We ran PBEsol ΔSCF on r²SCAN geometries on the C-H pair (C_{B}–H_{i}) in BN [F-43m, No. 216] (charge 0, atom: N with 1 H at 1.27 Å and 3 B at 1.47 Å, 1.3 Å from the defect) (remark: such values missed their lab check) and found that its N 1s XPS chemical shift relative to the defect-free host is -2.20 eV.
We ran r²SCAN+rVV10//PBE0-D3(BJ) on the gas-phase reaction cyclo[C(CH3)CH2CH2CHCHCH] → cyclo[C(CH3)CHCH2CHCHCH] + H (remark: not checked against measurements) and found that its 298 K enthalpy of reaction is 291.3 kJ mol⁻¹.
When the krypton–rhenium neutral-atom pair in isolation (zero of energy at infinitely separated atoms, lowest electronic state obtained) is calculated with scalar-relativistic ωB97M-V (remark: not checked against measurements; lacks spin-orbit coupling, which matters here), the interaction potential at an internuclear distance of 1.1 Å is 145.7 eV, the interaction potential at an internuclear distance of 1.2 Å is 95.24 eV, the interaction potential at an internuclear distance of 1.3 Å is 63.40 eV, the interaction potential at an internuclear distance of 1.4 Å is 42.56 eV, the interaction potential at an internuclear distance of 1.5 Å is 28.74 eV and the interaction potential at an internuclear distance of 1.6 Å is 19.61 eV.
We ran r²SCAN with semicore states on an O atom (bonded to 2 In and 1 Ga at 1.81 to 2.17 Å) in amorphous In-Ga-O with In:Ga = 1:1 (defect-free, melt-quenched sample 2) (remark: such values missed their lab check; a learned potential made the glass) and found that its ¹⁷O quadrupole coupling C_Q (eQV_zz/h) is 3.95 MHz.
We ran r²SCAN-D4//ωB97X-D3(BJ) on an intermediate of the gas-phase ligand exchange RhCl(CO)2 + Al(N(CH3)2)3 → Rh(N(CH3)2)(CO)2 + Al(N(CH3)2)2Cl (singlet, with both the old and the new bonds) (remark: not checked against measurements) and found that its H(298 K) − ΣH(free reactants, 298 K) is -236.8 kJ mol⁻¹.
When the gas-phase dissociation ZnMe(OEt)⁻ → ZnMe + OEt⁻ is calculated with ωB97M-V//ωB97X-D3(BJ) (remark: not checked against measurements; the ion is at best metastable), the 0 K dissociation energy is 1.95 eV.
We ran RPA@PBEsol//r²SCAN+rVV10 on AlCl3 adsorbed on β-Si3N4(10-10) with 4.5 NH2 and 4.5 NH per nm² (coverage 0.76 per nm², intact) (remark: not checked against measurements; counts from the monomer, though the vapour can be largely dimers) and found that its ΔE_ads (negative means binding) is -2.43 eV.
When the aqueous cleavage of the Si-O bond of Si(CH3)3-OSi(OH)3 (a cluster model of a silylated oxide or low-k film) by water (helped by NH4⁺) (reactants plus 3 explicit H2O, etchant conc. 1 M, direct non-adduct route) is calculated with PBE0-D3(BJ)/SMD//B3LYP-D4 (remark: this method missed its lab check; the change with temperature is unreliable), the log10 of the reaction rate per bond in 1/s from the Eyring equation at 80 °C with 1 M etchant is -8.0.
We ran DFT-HSE06 on the Rh interstitial (Rh_{i}) in diamond cubic Si [Fd-3m, No. 227] (most favourable atomic arrangement for each defect charge) and found that its relaxation volume ΔV_rel of the -1 charge state, Fermi energy at the valence band edge is 5.2 Å3, its ΔV_rel (q = -1, EF = EC) is 8.0 Å3, its strain derivative of the defect formation energy, dE_f/dε, for biaxial tension in the (001) plane, q = -1, EF at the VBM is -40 meV/%, its rate of change of the formation energy with uniaxial-stress tensile strain along [110], q = -1, Fermi energy at the valence band edge, lowest value over orientations is -23 meV/% and its max. dE_f/dε over orientations (uniaxial stress ∥ [110], tensile ε > 0, q = -1, EF = E_VBM) is -14 meV/%.
When Pt5AgSi [P4/mmm, No. 123] is calculated with r²SCAN with spin–orbit coupling + Boltzmann transport (remark: the same calculation in r2SCAN missed its lab check), the phonon-limited electrical resistivity along a at 673 K is 37.1 μΩ-cm, the c-axis phonon-limited resistivity at 673 K is 57.1 μΩ-cm and the average electrical resistivity over crystal directions at 673 K, phonon scattering only is 42.0 μΩ-cm.
We ran TASK on r²SCAN geometries on SnO2 (P42/mnm) with W on 4.17% of the Sn sites (1.1×10²¹ cm⁻³) (periodic array of neutral dopants, at the undoped r2SCAN lattice, no spin-orbit coupling) (remark: not checked against measurements; dopant states pin the Fermi level, so the carrier count is an estimate) and found that its band velocity relative to the undoped band's (corrected for the array's band folding, conduction band, at the level that 0.5 electrons per dopant would reach) is 0.97, its spectral weight kept by the unfolded band (conduction band, at the level that 0.5 electrons per dopant would reach) is 97 %, its share of the band on W (conduction band, at the level that 0.5 electrons per dopant would reach) is 0.5 % and its share of the band on the replaced atom before doping (conduction band, at the level that 0.5 electrons per dopant would reach) is 2.4 %.
We ran transition-state theory on optB88-vdW//r²SCAN+rVV10 on the reaction C2H3O2* + H2 → AcOH + H* at a full inhibitor layer of acetic acid (bound by AcOH + OH* → C2H3O2* + H2O; 6.7 per nm²) on a-HfO2 (6.7 OH/nm²) (at a gas pressure of 10 Pa, in a 1.19 nm² simulation cell) (remark: r2SCAN+rVV10 missed its lab check on layers' densities and losses; an approximate top, which may be no true saddle; an unconfirmed saddle; one patch of a glass that a learned potential made; the loss may only thin the layer; with estimated vibrations) and found that its common logarithm of the net per-site reaction rate in s⁻¹ at 150 °C, competition from other reactions ignored is -22.6, its common logarithm of the net per-site reaction rate in s⁻¹ at 250 °C, competition from other reactions ignored is -16.8, its common logarithm of the net per-site reaction rate in s⁻¹ at 350 °C, competition from other reactions ignored is -13.0 and its common logarithm of the net per-site reaction rate in s⁻¹ at 450 °C, competition from other reactions ignored is -10.4.